{"formula": "RhZnBi4 intermetallic", "sg": "No. 123", "xc": "r²SCAN", "remark": "doubtful", "average DOS within approximately ±0.4 eV of the Fermi level [states/eV per atom]": 0.371}
{"formula": "Ti4TaNb3Ru8 intermetallic", "sg": "No. 166", "case": "W_Ti center (site 1 of 2), 8.33% W substitution", "xc": "PBEsol", "average DOS within approximately ±0.4 eV of the Fermi level [states/eV per atom]": 0.757}
{"formula": "HfZrZn4", "sg": "F-43m", "xc": "PBEsol", "average DOS within approximately ±0.4 eV of the Fermi level [states/eV per atom]": 0.943}
{"formula": "BaYCu2Ge2 (barium yttrium copper germanide)", "sg": "No. 164", "case": "O_i^0 center, supercell size: 24 atoms", "xc": "optB88-vdW", "average DOS within approximately ±0.4 eV of the Fermi level [states/eV per atom]": 0.379}